When the (001) surface of La7Cu16CoO32 (P1) is calculated with r²SCAN, the surface energy per unit area is 1.0 J/m2.
We ran r²SCAN on the (121) surface of CaBe8Cd7Sn16P32 (P-4) (remark: perhaps lowered by a distortion) and found that its surface energy per unit area is 0.8 J/m2.
When GeHf$_3$O$_8$(105) surface (I-42m) is calculated with r²SCAN, the surface energy per unit area is 1.7 J/m2.
When Ag$_8$Ba$_{16}$LaO$_{32}$Sc$_7$(211) surface (I4/mmm) is calculated with r²SCAN, the surface energy per unit area is 0.9 J/m2.
When GaN$_2$Y$_3$(10-10) surface (P6$_3$/mmc) is calculated with r²SCAN, the surface energy per unit area is 1.1 J/m2.
We ran r²SCAN on CuPZr$_4$(221) surface (P4/mcc) and found that its surface energy per unit area is 1.9 J/m2.
When the (001) surface of TlAgTe2 (P4/nmm) is calculated with r2SCAN+rVV10, the surface energy per unit area is 0.3 J/m2.
When La$_3$Pt$_2$Si$_3$(010) surface (Cmcm) is calculated with r²SCAN, the surface energy per unit area is 0.9 J/m2.